Calculated properties

We ran transition-state theory on r²SCAN+rVV10 on the reaction C4H9S* + H2O → BuSH + OH* at a full inhibitor layer of butanethiol (bound by BuSH → C4H9S* + ½ H2; 5.9 per nm²) on bare Mo(110) surface (cell footprint 1.54 nm², gas pressure set to 10 Pa) (remark: this method missed its lab check on layers' densities and losses; a higher saddle may lie on the way; the loss may only thin the layer) and found that its log₁₀ of the net reaction rate per surface site (s⁻¹) at 150 °C, side reactions ignored is -11.8, its log₁₀ of the net reaction rate per surface site (s⁻¹) at 250 °C, side reactions ignored is -8.2, its log₁₀ of the net reaction rate per surface site (s⁻¹) at 350 °C, side reactions ignored is -5.8 and its log₁₀ of the net reaction rate per surface site (s⁻¹) at 450 °C, side reactions ignored is -4.1.